* amorphous In-Ga oxide (In:Ga = 2:1), O atom (bonded to 4 In; 2.56 Å from the defect) at interstitial H (charge +1; as a hydroxyl; nearest metals In at 2.5 Å, In at 2.7 Å, In at 2.7 Å, In at 2.8 Å and In at 2.9 Å): LAK on r2SCAN geometries (remark: such values missed their lab check; a learned potential made the glass) ¹⁷O NMR quadrupolar coupling parameter C_Q -2.02 MHz
* amorphous ternary oxide containing gallium and zinc in a mole ratio of 1 to 1, O atom (bonded to 3 Ga; 2.73 Å from the defect) at interstitial H (charge -1; as H on metal; nearest metals Ga at 1.6 Å, Zn at 1.7 Å, Zn at 2.7 Å, Ga at 2.7 Å and Ga at 3.2 Å): LAK on r2SCAN geometries (remark: such values missed their lab check; a learned potential made the glass; usually not the lowest form at this charge; includes a lasting rearrangement of the glass) ¹⁷O NMR quadrupolar coupling parameter C_Q 4.92 MHz
* amorphous In-Ga-Zn oxide (In:Ga:Zn = 1:4:1), O atom (bonded to 1 In and 3 Ga; to 3 Ga without the defect; 2.98 Å from the defect) at an O vacancy (charge +2; the missing O was bonded to 1 In and 3 Ga; nearest metals Ga at 2.1 Å, Ga at 2.2 Å, Ga at 2.3 Å, In at 2.5 Å and Ga at 3.1 Å): r2SCAN meta-GGA (remark: such values missed their lab check; a learned potential made the glass; includes a lasting rearrangement of the glass) ¹⁷O NMR quadrupolar coupling parameter C_Q 3.44 MHz, EFG asymmetry parameter η 0.54
* amorphous In-Ga-Zn oxide (In:Ga:Zn = 2:1:3), O atom (bonded to 2 In and 2 Zn; 2.72 Å from the defect) at an O vacancy (charge +2; the missing O was bonded to 2 In and 2 Zn; nearest metals Zn at 2.1 Å, In at 2.3 Å, In at 2.3 Å, Zn at 2.4 Å and Zn at 3.5 Å): LAK on r2SCAN geometries (remark: such values missed their lab check; a learned potential made the glass) ¹⁷O NMR quadrupolar coupling parameter C_Q 2.30 MHz
* amorphous In-Ga oxide (In:Ga = 1:5), O atom (bonded to 1 In and 2 Ga; 2.77 Å from the defect) at an O vacancy holding one H (charge -1; as H on metal; the missing O was bonded to 3 Ga; nearest metals Ga at 1.8 Å, Ga at 1.8 Å, Ga at 2.6 Å, Ga at 3.4 Å and Ga at 3.5 Å): HSE06 on r2SCAN geometries (remark: such values missed their lab check; a learned potential made the glass; metals trap two of the electrons, and in HSE06 such forms are almost never as stable as charge +1; includes a lasting rearrangement of the glass) ¹⁷O NMR quadrupolar coupling parameter C_Q -3.43 MHz
* a-InGaZnO (In:Ga:Zn = 2:3:1), O atom (bonded to 2 In and 2 Ga; to 1 In and 2 Ga without the defect; 3.37 Å from the defect) at an O vacancy (charge +2; the missing O was bonded to 1 In and 2 Ga; nearest metals Ga at 1.9 Å, In at 2.0 Å, Ga at 2.2 Å, In at 2.9 Å and Ga at 3.6 Å): HSE06 on r2SCAN geometries (remark: such values missed their lab check; a learned potential made the glass; includes a lasting rearrangement of the glass) ¹⁷O NMR quadrupolar coupling parameter C_Q -2.76 MHz
* InGaZnO4 (amorphous, quench rate = 270 K/ps), O atom (bonded to 3 Ga; 2.89 Å from the defect) at an O vacancy with one H 3.6 Å away (charge -1; as H on metal; the missing O was bonded to 2 In and 1 Ga; the metals nearest to the vacant site are Zn at 1.5 Å, In at 1.9 Å, Zn at 2.1 Å, Zn at 2.6 Å and Ga at 3.0 Å): r2SCAN meta-GGA (remark: such values missed their lab check; a learned potential made the glass; metals trap two of the electrons, and in HSE06 such forms are almost never as stable as charge +1; includes a lasting rearrangement of the glass; the sign means little, as η is near 1) ¹⁷O NMR quadrupolar coupling parameter C_Q -3.98 MHz, EFG asymmetry parameter η 0.92
* amorphous In-Ga-Zn oxide (In:Ga:Zn = 1:3:6), O atom (bonded to 1 In, 1 Ga and 1 Zn at 1.82 to 2.17 Å), defect-free, quenched sample 8: LAK on r2SCAN geometries (remark: such values missed their lab check; a learned potential made the glass) ¹⁷O NMR quadrupolar coupling parameter C_Q 5.13 MHz
* a-InGaZnO (In:Ga:Zn = 2:1:2), O atom (bonded to 3 In; 3.18 Å from the defect) at an O vacancy (charge 0; the missing O was bonded to 2 Ga and 1 Zn; nearest metals Ga at 1.3 Å, Zn at 1.9 Å, Ga at 2.7 Å, Zn at 2.8 Å and In at 3.4 Å): LAK on r2SCAN geometries (remark: such values missed their lab check; a learned potential made the glass; includes a lasting rearrangement of the glass) ¹⁷O NMR quadrupolar coupling parameter C_Q 4.29 MHz
* amorphous Ga-Zn oxide (Ga:Zn = 1:2), O atom (bonded to 1 Ga and 2 Zn at 1.80 to 1.94 Å), defect-free, quenched sample 7: r2SCAN with semicore states (remark: such values missed their lab check; a learned potential made the glass) ¹⁷O NMR quadrupolar coupling parameter C_Q -3.61 MHz
* amorphous ternary oxide containing indium and zinc in a mole ratio of 2 to 1, O atom (bonded to 3 In and 1 Zn at 1.98 to 2.30 Å) (the lower in coupling of 2 such), defect-free, quenched sample 6: r2SCAN with semicore states (remark: such values missed their lab check; a learned potential made the glass) ¹⁷O NMR quadrupolar coupling parameter C_Q 1.58 MHz
* a-InGaZnO (In:Ga:Zn = 5:1:6), O atom (bonded to 2 In and 1 Zn at 1.94 to 2.22 Å), defect-free, quenched sample 7: LAK on r2SCAN geometries (remark: such values missed their lab check; a learned potential made the glass; the sign means little, as η is near 1) ¹⁷O NMR quadrupolar coupling parameter C_Q 2.40 MHz
* In2O3 in the amorphous phase, O atom (bonded to 4 In; 2.55 Å from the defect) at two interstitial H from a split H2 (charge 0; as one H on metal and a hydroxyl; the metals nearest to either H are In at 1.9 Å, In at 2.1 Å, In at 2.6 Å, In at 2.6 Å and In at 3.1 Å): LAK on r2SCAN geometries (remark: such values missed their lab check; a learned potential made the glass; includes a lasting rearrangement of the glass; the sign means little, as η is near 1) ¹⁷O NMR quadrupolar coupling parameter C_Q 2.07 MHz
* amorphous ternary oxide containing gallium and zinc in a mole ratio of 1 to 5, O atom (bonded to 1 Ga and 2 Zn; 2.98 Å from the defect) at an O vacancy with one H 2.8 Å away (charge -1; as H on metal; the missing O was bonded to 1 Ga and 2 Zn; the metals nearest to the vacant site are Zn at 1.5 Å, Ga at 1.6 Å, Zn at 1.9 Å, Zn at 3.2 Å and Zn at 3.5 Å): r2SCAN meta-GGA (remark: such values missed their lab check; a learned potential made the glass; metals trap two of the electrons, and in HSE06 such forms are almost never as stable as charge +1) ¹⁷O NMR quadrupolar coupling parameter C_Q 4.69 MHz, EFG asymmetry parameter η 0.83
* a-InGaZnO (In:Ga:Zn = 3:2:1), O atom (bonded to 3 In and 1 Ga; 3.59 Å from the defect) at interstitial H (charge -1; as H on metal; nearest metals In at 1.8 Å, Ga at 2.4 Å, Ga at 2.9 Å, In at 2.9 Å and Zn at 3.0 Å): r2SCAN meta-GGA (remark: such values missed their lab check; a learned potential made the glass; usually not the lowest form at this charge) ¹⁷O NMR quadrupolar coupling parameter C_Q 2.62 MHz, EFG asymmetry parameter η 0.56
* amorphous ternary oxide containing indium and gallium in a mole ratio of 1 to 2, O atom (bonded to 1 In and 2 Ga; 2.91 Å from the defect) at an O vacancy (charge 0; the missing O was bonded to 2 In and 1 Ga; nearest metals Ga at 1.4 Å, In at 2.1 Å, In at 2.5 Å, Ga at 2.9 Å and Ga at 3.3 Å): HSE06 on r2SCAN geometries (remark: such values missed their lab check; a learned potential made the glass) ¹⁷O NMR quadrupolar coupling parameter C_Q 4.72 MHz
* a-InGaZnO (In:Ga:Zn = 3:1:1), O atom (bonded to 1 In, 1 Ga and 2 Zn; 3.56 Å from the defect) at an O vacancy (charge +2; the missing O was bonded to 2 In and 2 Zn; nearest metals In at 2.0 Å, In at 2.2 Å, Zn at 2.6 Å, Zn at 2.9 Å and Zn at 3.1 Å): r2SCAN meta-GGA (remark: such values missed their lab check; a learned potential made the glass; includes a lasting rearrangement of the glass) ¹⁷O NMR quadrupolar coupling parameter C_Q 2.87 MHz, EFG asymmetry parameter η 0.26
* amorphous Ga-Zn oxide (Ga:Zn = 5:1), O atom (bonded to 4 Ga; to 3 Ga without the defect; 3.85 Å from the defect) at an O vacancy (charge +2; the missing O was bonded to 2 Ga and 1 Zn; nearest metals Ga at 1.6 Å, Ga at 2.4 Å, Zn at 2.8 Å, Ga at 3.4 Å and Ga at 3.6 Å): r2SCAN meta-GGA (remark: such values missed their lab check; a learned potential made the glass) ¹⁷O NMR quadrupolar coupling parameter C_Q 2.18 MHz, EFG asymmetry parameter η 0.77
* a-InGaZnO (In:Ga:Zn = 1:3:2), O atom (bonded to 2 In, 1 Ga and 1 Zn at 1.87 to 2.34 Å), defect-free, quenched sample 6: r2SCAN with semicore states (remark: such values missed their lab check; a learned potential made the glass; the sign means little, as η is near 1) ¹⁷O NMR quadrupolar coupling parameter C_Q 2.39 MHz
* a-InGaZnO (In:Ga:Zn = 10:1:1), O atom (bonded to 4 In; 2.90 Å from the defect) at an O vacancy (charge 0; the missing O was bonded to 2 In and 1 Ga; nearest metals Ga at 1.5 Å, In at 1.6 Å, In at 2.3 Å, In at 3.2 Å and In at 3.5 Å): LAK on r2SCAN geometries (remark: such values missed their lab check; a learned potential made the glass; the sign means little, as η is near 1) ¹⁷O NMR quadrupolar coupling parameter C_Q -2.41 MHz
* amorphous ternary oxide containing indium and zinc in a mole ratio of 1 to 1, O atom (bonded to 2 In and 2 Zn; 3.52 Å from the defect) at an O vacancy holding two H (charge 0; as two H on metals; the missing O was bonded to 3 In and 1 Zn; nearest metals Zn at 1.9 Å, In at 2.1 Å, In at 2.2 Å, In at 2.8 Å and In at 3.0 Å): HSE06 on r2SCAN geometries (remark: such values missed their lab check; a learned potential made the glass) ¹⁷O NMR quadrupolar coupling parameter C_Q 2.81 MHz
* amorphous ternary oxide containing indium and zinc in a mole ratio of 1 to 5, O atom (bonded to 1 In and 3 Zn; 2.73 Å from the defect) (the higher in coupling of 2 such) at interstitial H (charge -1; as H on metal; nearest metals Zn at 1.6 Å, Zn at 1.9 Å, Zn at 2.1 Å, Zn at 3.0 Å and Zn at 3.1 Å): LAK on r2SCAN geometries (remark: such values missed their lab check; a learned potential made the glass; usually not the lowest form at this charge) ¹⁷O NMR quadrupolar coupling parameter C_Q 3.00 MHz
* amorphous ternary oxide containing indium and gallium in a mole ratio of 3 to 1, O atom (bonded to 3 In; 2.49 Å from the defect) at an O vacancy holding two H (charge 0; as two H on metals; the missing O was bonded to 3 In and 1 Ga; nearest metals Ga at 2.1 Å, In at 2.2 Å, In at 2.2 Å, In at 2.3 Å and In at 3.6 Å): LAK on r2SCAN geometries (remark: such values missed their lab check; a learned potential made the glass) ¹⁷O NMR quadrupolar coupling parameter C_Q 4.10 MHz
* amorphous In-Zn oxide (In:Zn = 1:2), O atom (bonded to 2 In and 2 Zn at 1.90 to 2.32 Å), defect-free, quenched sample 7: LAK on r2SCAN geometries (remark: such values missed their lab check; a learned potential made the glass) ¹⁷O NMR quadrupolar coupling parameter C_Q -3.24 MHz
* a-InGaZnO (In:Ga:Zn = 3:1:2), O atom (bonded to 1 In, 1 Ga and 2 Zn; 3.05 Å from the defect) at interstitial H (charge -1; as H on metal; nearest metals Ga at 1.7 Å, In at 1.9 Å, In at 2.3 Å, Zn at 3.2 Å and Ga at 3.5 Å): LAK on r2SCAN geometries (remark: such values missed their lab check; a learned potential made the glass; usually not the lowest form at this charge) ¹⁷O NMR quadrupolar coupling parameter C_Q -2.10 MHz
* amorphous In-Ga-Zn oxide (In:Ga:Zn = 4:1:1), O atom (bonded to 1 In and 2 Zn; 3.06 Å from the defect) at interstitial H (charge -1; as H on metal; nearest metals Ga at 1.6 Å, Zn at 1.8 Å, In at 2.5 Å, Zn at 2.7 Å and Ga at 3.1 Å): r2SCAN meta-GGA (remark: such values missed their lab check; a learned potential made the glass; usually not the lowest form at this charge; includes a lasting rearrangement of the glass) ¹⁷O NMR quadrupolar coupling parameter C_Q 5.02 MHz, EFG asymmetry parameter η 0.28
* Ga2O3 in the amorphous phase, O atom (bonded to 2 Ga; to 3 Ga without the defect; 2.95 Å from the defect) at an O vacancy holding two H (charge +2; as one H on metal and a hydroxyl; the missing O was bonded to 3 Ga; nearest metals Ga at 1.7 Å, Ga at 2.1 Å, Ga at 2.9 Å, Ga at 3.3 Å and Ga at 3.4 Å): HSE06 on r2SCAN geometries (remark: such values missed their lab check; a learned potential made the glass) ¹⁷O NMR quadrupolar coupling parameter C_Q 5.71 MHz
* a-InGaZnO (In:Ga:Zn = 1:2:1), O atom (bonded to 3 In and 1 Ga; to 3 In without the defect; 2.99 Å from the defect) at interstitial H (charge -1; as H on metal; nearest metals Zn at 1.6 Å, Ga at 1.8 Å, Ga at 2.6 Å, Ga at 3.2 Å and In at 3.2 Å): HSE06 on r2SCAN geometries (remark: such values missed their lab check; a learned potential made the glass; usually not the lowest form at this charge; includes a lasting rearrangement of the glass) ¹⁷O NMR quadrupolar coupling parameter C_Q 2.05 MHz
* amorphous Ga-Zn oxide (Ga:Zn = 2:1), O atom (bonded to 3 Ga; to 2 Ga and 1 Zn without the defect; 2.40 Å from the defect) at an O vacancy (charge +2; the missing O was bonded to 2 Ga and 1 Zn; nearest metals Ga at 1.9 Å, Ga at 2.0 Å, Zn at 2.0 Å, Zn at 3.2 Å and Ga at 3.3 Å): LAK on r2SCAN geometries (remark: such values missed their lab check; a learned potential made the glass; includes a lasting rearrangement of the glass) ¹⁷O NMR quadrupolar coupling parameter C_Q 4.05 MHz